Calculated properties

Q: What does r2SCAN give for Pd3Au in I4/mmm (under 4 GPa) (remark: without LO-TO splitting)?
A: The highest phonon wavenumber at q = 0 (without LO–TO splitting) is 211 cm^-1.

Q: What does TASK give for GaAl2P2As in P3m1 (biaxial ε∥ = +1.5%, (0001) plane)?
A: The theoretical lowest direct band-gap energy E_dir is 2.414 eV.

Q: What does PBEsol give for MgZr3Pt2CuAl2 in Amm2?
A: The theoretical energy gap is 0.0 eV.

Q: What does rev-vdW-DF2 give for BaAl2AuZn in I4mm?
A: The E_f is -0.5 eV per atom.

Q: What does SevenNet-0 (machine-learned potential) give for Ti4MoCo5 in P4/mmm?
A: The volume per atom is 13 Å3/atom.

Q: What does SevenNet-0 (machine-learned potential) give for In3GaP3As in Amm2 (+1% biaxial strain in the (001) plane)?
A: The lowest optical-branch frequency at the BZ center (negative for an imaginary mode) is 60.02 cm^-1.

Q: What does HSE06 give for Zr3Ir2NiZnAl2 in Amm2?
A: The volume per atom is 17 Å3/atom.

Q: What does r2SCAN give for HgScAu2Si2 in P-6m2 (remark: without LO-TO splitting)?
A: The highest phonon wavenumber at q = 0 (without LO–TO splitting) is 330 cm^-1.

Task: estimate the r²SCAN+rVV10 result for Sn2SSe in Pmn2_1.
Answer: highest zone-center phonon frequency of the computed cell 265.4 cm^-1

Q: What does rigid-ion Morse (force field) give for Sr2ZnO3 in Pnma?
A: The lowest optical-branch frequency at the BZ center (negative for an imaginary mode) is 46.69 cm^-1.

Q: What does PBEsol give for NaLiRb2S2 in C2?
A: The D_calc is 2.539 g/cm³, the mean NN distance is 2.653 Å, the lattice constant a is 7.987 Å, the lattice parameter b is 6.484 Å, the c-axis length is 6.718 Å and the angle between the a and c axes of the conventional cell is 94.97 deg.

Task: estimate the HSE06 result for CdCu2SnTe3Se in Cm.
Answer: E_f -0.4 eV per atom

Q: What does r2SCAN give for Sc2RuAl in Fm-3m?
A: The D_calc is 5.114 g/cm³, the mean NN distance is 2.843 Å, the lattice constant a is 6.566 Å and the mean bond length between the Al site and its 8 nearest neighbours is 2.843 Å.

Task: estimate the PBEsol+D3(BJ) result for sodium zinc arsenate (NaZnAsO4) in I-4 (remark: doubtful: it includes the strain energy of another functional's geometry).
Answer: E_f -1.6 eV per atom

Q: What does r2SCAN give for Mn2GeSe4 in Cmmm (remark: not the ground state)?
A: The net magnetization is 0.0 μ_B/atom.

Task: estimate the r2SCAN result for Sr4IrRu in P4/mmm.
Answer: volume per atom 31 Å3/atom

Task: estimate the PBEsol result for GaAl4Sb5 in Cm.
Answer: harmonic average of the effective mass of holes over crystal directions 0.148 m_0, G_VRH 29.44 GPa, E_VRH 74.60 GPa, ν_VRH 0.267 and Vickers hardness (empirical model) 4.445 GPa

Q: What does PBEsol give for KBi2NbO6 in C2/m?
A: The harmonic average of the effective mass of holes over crystal directions is 1.948 m_0, the G_VRH is 30.09 GPa, the E_VRH is 76.72 GPa, the ν_VRH is 0.275 and the longitudinal acoustic velocity (polycrystalline average) is 3.728 km/s.

Q: What does r2SCAN give for SrNiAlGe2 in I4mm?
A: The E_f is -0.4 eV per atom.

Q: What does MACE-MPA-0 (machine-learned potential) give for MoPtNi2 in I-4m2 (remark: without LO-TO splitting)?
A: The highest phonon wavenumber at q = 0 (without LO–TO splitting) is 226 cm^-1.

Task: estimate the LDA result for SnGe5 in Imm2 (biaxial ε∥ = +4.5%, (010) plane).
Answer: lowest optical-branch frequency at the BZ center (negative for an imaginary mode) 67.18 cm^-1

Task: estimate the optB88-vdW result for Au2Al2SeS3 in C2 (lattice fixed to that of Ag2Al2SeS3).
Answer: theoretical lowest direct band-gap energy E_dir 1.679 eV

Task: estimate the LDA+SOC result for WVCSi in Pmm2 (remark: doubtful: it includes the strain energy of another functional's geometry).
Answer: E_f -0.1 eV per atom

Q: What does r²SCAN+SOC give for ZnCuAg4 in C2/m?
A: The E_f is 0.0 eV per atom.

Task: estimate the PBEsol result for Hg3Zn2Te5 in I-4m2 (-1.2% uniaxial strain along [001]).
Answer: lowest optical-branch frequency at the BZ center (negative for an imaginary mode) 19.80 cm^-1

Task: estimate the r2SCAN result for Cu2CdSiSe4 in Pmn2_1 (under uniaxial strain of +1% in the [010] direction).
Answer: theoretical energy gap 0.8 eV

Q: What does rVV10 give for SbCl2Br in P1?
A: The theoretical energy gap is 2.1 eV.

Q: What does r²SCAN+rVV10 give for Fe2MnCo5Al4 in I4/mmm?
A: The E_f is -0.4 eV per atom.

Q: What does r2SCAN give for GeSi3 in P3m1?
A: The lowest optical-branch frequency at the BZ center (negative for an imaginary mode) is 56.15 cm^-1.

Q: What does B1WC give for CsScO2 in P4/nmm?
A: The theoretical energy gap is 5.0 eV.

Task: estimate the WC result for Cd2Zn2S3Se in Pmm2.
Answer: theoretical lowest direct band-gap energy E_dir 1.012 eV

Task: estimate the PET-OMAD-S (machine-learned potential) result for Pt3In2S2 in R-3m.
Answer: volume per atom 19 Å3/atom